Calculated properties

Within optB88-vdW//r2SCAN+rVV10, tricarbonyl(trimethylenemethane)ruthenium adsorbed on a full inhibitor layer of tris(dimethylamino)(methyl)silane (bound by SiMe(NMe2)3 + H* → SiC5H15N2* + C2H7N; 0.7 per nm²) on methylated amorphous SiO2 (a model of SiOCH), with 2.8 Si-CH3 and 1.4 OH per nm² (1.45 nm² cell) (remark: not checked against measurements; one patch of a glass that a learned potential made; the slab may have a lower form) is found to have an adsorption energy for molecular (undissociated) adsorption, negative if favourable of -0.77 eV. MoCl5 adsorbed on a full inhibitor layer of benzoic acid (bound by PhCOOH + NH2* → C7H5O2* + NH3; 4.3 per nm²) on non-crystalline Si3N4 with 4.3 surface NH2 and 4.3 surface NH per square nanometer (1.16 nm² supercell) was studied in r2SCAN+rVV10 (remark: not checked against measurements; one patch of a glass that a learned potential made; the slab has a lower form), where its adsorption energy for molecular (undissociated) adsorption, negative if favourable equals -0.66 eV. HfCl4 adsorbed on a full inhibitor layer of isopropanol (bound by iPrOH → C3H7O* + ½ H2; 4.0 per nm²), less one molecule per cell, on clean tungsten (110) surface (1.48 nm² supercell) was studied in optB88-vdW//r2SCAN+rVV10 (remark: not checked against measurements), where its adsorption energy for molecular (undissociated) adsorption, negative if favourable equals -0.47 eV. (2,4-dimethylpentadienyl)(ethylcyclopentadienyl)ruthenium adsorbed on a full inhibitor layer of pyridine (bound by pyridine → pyridine*; 2.5 per nm²) on clean ruthenium (0001) surface (1.57 nm² supercell) was studied in optB88-vdW//r2SCAN+rVV10 (remark: not checked against measurements), where its adsorption energy for molecular (undissociated) adsorption, negative if favourable equals -0.99 eV. Within r2SCAN+rVV10, thiophene adsorbed on amorphous Al2O3 with 7.2 OH per nm² (1.11 nm² cell) (remark: not checked against measurements; includes a surface proton's move; one patch of a glass that a learned potential made; the slab has a lower form) is found to have an adsorption energy for molecular (undissociated) adsorption, negative if favourable of -0.73 eV. HfCl4 adsorbed on a full inhibitor layer of butanethiol (bound by BuSH + OH* → C4H9S* + H2O; 3.3 per nm²), less one molecule per cell, on a-HfO2 slab with 6.7 surface OH per nm² (1.19 nm² supercell) was studied in ωB97M-V//r2SCAN+rVV10 (remark: not checked against measurements; one patch of a glass that a learned potential made), where its adsorption energy for molecular (undissociated) adsorption, negative if favourable equals -1.79 eV.